DFT results

HSE06 gives Ti on Hf's site next to a vacancy of O in monoclinic HfO2 (P21/c) (charge +1, spin 1/2, on the O site with 3 Hf at a mean 2.08 Å, about C1 symmetry) a net spin on all the Hf atoms of 0.03 electrons, a net spin on all the O atoms of 0.09 electrons and a net spin on all the Ti atoms of 0.88 electrons.